Calculated properties

- amorphous InGaZnO4 of low density (5.53 g/cm³), O atom (bonded to 1 In and 3 Zn; 2.60 Å from the defect) at interstitial H (charge +1; as a hydroxyl; nearest metals Zn at 2.3 Å, Ga at 2.4 Å, Zn at 2.8 Å, Zn at 2.9 Å and Zn at 3.1 Å): r2SCAN meta-GGA (remark: such values missed their lab check; a learned potential made the glass) ¹⁷O quadrupolar coupling constant C_Q -3.39 MHz, asymmetry parameter of the nuclear quadrupole interaction 0.77